Calculated properties

NdCu3Ru4O12 in Im-3; DFT (r2SCAN); density ρ 7.46 g/cm^3; formation energy with respect to competing phases 12 meV per atom; N(EF) 0.37 per eV per atom
Cs2RbK(O2)2 in C2, gap: HSE06, wavelength: 589, thickness: 500; r²SCAN with independent particles and HSE06's gap, at long wavelengths; long-wavelength refractive index (IPA) 1.67; static birefringence Δn (IPA) 0.097
Mg1 Nd1 Rh4 in F-43m; DFT (r2SCAN) (remark: 4f moments left out); net spin moment 0.0 Bohr magnetons per atom
Li1 Pt1 Rb1 Te2 in P2₁/m; hybrid DFT (HSE06); computed lowest direct bandgap 1.92 eV